1. diamond cubic Si (Fd-3m), Re on Si's site, charge 0, spin 1/2, about D2d symmetry, nucleus: Si with 4 Si at 2.35 to 2.36 Å, 3.86 Å from the atom with the most spin, mean of 8 alike: DD-PBE0 on HSE06 geometries (remark: a mean over unlike nuclei or directions) site spin magnetisation (Voronoi-cell integration) 0.015 electrons
2. 4H-SiC (P63mc), interstitial O, 4H polytype, charge -1, spin 1/2, about Cs symmetry, nucleus: Si with 4 C at 1.87 to 1.89 Å, 2.73 Å from the atom with the most spin, mean of 2 alike: PBEsol on HSE06 geometries (remark: this charge is never the stable one; probably depends on the cell's size) site spin magnetisation (Voronoi-cell integration) 0.044 electrons
3. α-quartz silicon dioxide, O-site vacancy neighboring an O-site vacancy, charge +1, spin 1/2, about C1 symmetry, nucleus: Si with 3 O at 1.62 to 1.64 Å and 1 Si at 2.41 Å, 2.41 Å from the atom with the most spin: r2SCAN on HSE06 geometries (remark: this charge is never the stable one) site spin magnetisation (Voronoi-cell integration) 0.116 electrons
4. β-Si3N4 (P63/m), B on Si's site, charge 0, spin 1/2, about Cs symmetry, nucleus: Si with 4 N at 1.73 to 1.76 Å, 3.25 Å from the atom with the most spin, mean of 2 alike: PBEsol on HSE06 geometries site spin magnetisation (Voronoi-cell integration) 0.002 electrons
5. monoclinic hafnium dioxide, interstitial Ta atom, charge +2, spin 1/2, about C1 symmetry, nucleus: Hf with 7 O at 2.11 to 2.24 Å and 1 Ta at 2.76 Å, 2.76 Å from the atom with the most spin: r2SCAN on HSE06 geometries site spin magnetisation (Voronoi-cell integration) 0.172 electrons